First-principles data

Formula	Symmetry	Theory	Result
orthorhombic LaMgGa	Pnma	r2SCAN meta-GGA	La 5d PDOS at E_F (states/eV/La atom) 0.36; La 4f PDOS at E_F (states/eV/La atom) 0.047; Ga 4s PDOS at E_F (states/eV/Ga atom) 0.015; Ga 4p PDOS at E_F (states/eV/Ga atom) 0.22
hexagonal NdPtSn	P-62m	r2SCAN meta-GGA	total DOS at the Fermi energy calculated with SOC 0.28 per eV per atom
CaIrGa6	P4/mmm	r2SCAN meta-GGA	shear modulus 31.9 GPa; E 84.9 GPa; Poisson's ratio σ 0.33; ρ 7.24 g cm⁻³; bulk modulus 82.4 GPa; universal anisotropy index A^U 0.20
beta-K3AlF6	I4/m	r2SCAN+SOC	bandgap (r2SCAN, SOC included) 7.59 eV
triclinic C28H26N4O10S2	P-1	r2SCAN+rVV10	mean atoms-in-molecules (AIM) charge on C 0.40 e; mean atoms-in-molecules (AIM) charge on H 0.23 e; mean atoms-in-molecules (AIM) charge on O -1.27 e; mean atoms-in-molecules (AIM) charge on N -1.28 e; mean atoms-in-molecules (AIM) charge on S 0.33 e
TaNiRuRh	Pmmm	r2SCAN meta-GGA	interband ε_2 at 0.5 eV 44; interband ε_2 at 0.75 eV 38; interband ε_2 at 1 eV 40; interband ε_2 at 1.25 eV 34; interband ε_2 at 1.5 eV 35; interband ε_2 at 2 eV 39
trigonal RbSrVBr6	P-31c	r2SCAN+U+rVV10	effective valence band density of states (300 K) 6.6e+20 cm⁻³; VB1–VB2 splitting in the spin channel of the VBM 0.00 eV; energy distance to the opposite-spin VBM 0.43 eV
monoclinic Ba2Rh2Ge	C2/c	r2SCAN meta-GGA	5p orbital population per Ba atom (occupied states) 5.9; occupied Ba 5p band centre relative to E_F -13.60 eV; 4d orbital population per Rh atom (occupied states) 8.7; occupied Rh 4d band centre relative to E_F -1.85 eV; 4s orbital population per Ge atom (occupied states) 1.6; occupied Ge 4s band centre relative to E_F -8.70 eV
monoclinic CeTmS3	P2_1/m	r2SCAN meta-GGA	net magnetic moment excluding Tm 4f moments 1 μB per formula unit; μ_0M excluding Tm 4f moments 0.10 T
Ca2SiS4	P21	r2SCAN meta-GGA	main component V_zz of the EFG tensor at Si -0.58 ×10²¹ V/m²; EFG asymmetry parameter η at the Si site 0.62
tetragonal SrAu2Ge2	P4/nmm	r2SCAN meta-GGA	⟨V_Bader⟩(Sr) 18.8 Å^3; ⟨V_Bader⟩(Au) 25.2 Å^3; ⟨V_Bader⟩(Ge) 19.2 Å^3
trigonal Nb3V8W	P3m1	r2SCAN meta-GGA	reflectance at 450 nm 61 %; reflectance at 550 nm 63 %; reflectance at 633 nm 63 %; reflectance at 650 nm 63 %
rhombohedral Ag12Te6Se	R-3	r2SCAN meta-GGA	formation energy per atom -0.06 eV atom⁻¹
K4OF2	Pbam	r2SCAN meta-GGA	main component V_zz of the EFG tensor at O 2.36 ×10²¹ V/m²; EFG asymmetry parameter η at the O site 0.36; magnitude of the O quadrupole coupling constant 1.46 MHz; max. NQR freq. (O) 0.428 MHz; main component V_zz of the EFG tensor at F -0.58 ×10²¹ V/m²; EFG asymmetry parameter η at the F site 0.08
trigonal Sc2Rh12Si7	P-3	r2SCAN meta-GGA	color coordinate L* 81; a* (CIELAB colour) -1; yellowness (b*) 5; CIELAB chroma C* 5
monoclinic Sr6Ca2Mn5Fe3O24	P2	HSE06 hybrid DFT	size of the largest magnetic moment inside any iron atomic sphere 3.53 μB; size of the largest magnetic moment inside any manganese atomic sphere 2.75 μB
TiMo3	Immm	r2SCAN meta-GGA	unscreened Drude plasma energy 6.17 eV; lowest bare plasma energy over all polarisations 5.46 eV; lowest plasmon excitation energy 11.15 eV; negative of the ratio of the real to the imaginary part of the permittivity at 633 nm 0.11; solar absorptance α_s (opaque) 33 %; visible light transmittance of a 10 nm film 14 %
rocksalt MgS	-	r2SCAN meta-GGA	conduction-band density-of-states effective mass 0.77 m_e; electron effective density of states (Nc) at 300 K 1.7e+19 cm⁻³; splitting between the lowest and second-lowest conduction bands 1.40 eV; effective mass of holes 1.0 m_e; valence-band density-of-states effective mass 3.6 m_e; effective valence band density of states (300 K) 1.7e+20 cm⁻³
orthorhombic PuZn3P3	Cmcm	r2SCAN meta-GGA	total magnetic moment per atom 0.00 μ_B/atom
tetragonal Y2NiAg	P4/mmm	r2SCAN meta-GGA	Y 4d PDOS at E_F (states/eV/Y atom) 0.82; Ni 3d PDOS at E_F (states/eV/Ni atom) 0.57; Ag 4d PDOS at E_F (states/eV/Ag atom) 0.071
orthorhombic YHf2F11	Ibam	r2SCAN meta-GGA	b-axis electron effective mass 1.1 m_e; effective electron mass in the a direction 1.4 m_e; conduction-band effective mass along c 1.6 m_e
tetragonal CuAg2	I4/mmm	r2SCAN meta-GGA	unscreened Drude plasma energy 8.78 eV; lowest bare plasma energy over all polarisations 8.64 eV; negative of the ratio of the real to the imaginary part of the permittivity at 633 nm 4.7; solar absorptance α_s (opaque) 13 %; visible light transmittance of a 10 nm film 52 %; spectral width of the indefinite-permittivity range 0.00 eV
orthorhombic Ac3FeO6	Cmc2_1	r2SCAN+U	3d orbital population per Fe atom (occupied states) 5.7; centre of gravity of the occupied Fe 3d states with respect to the top of the valence band -4.82 eV; 6d orbital population per Ac atom (occupied states) 1.1; centre of gravity of the occupied Ac 6d states with respect to the top of the valence band -2.09 eV; 5f orbital population per Ac atom (occupied states) 0.4; centre of gravity of the occupied Ac 5f states with respect to the top of the valence band -1.54 eV
Ir2Ga	C2/m	r2SCAN meta-GGA	interband ε_2 at 3 eV 18; interband ε_2 at 5 eV 9.8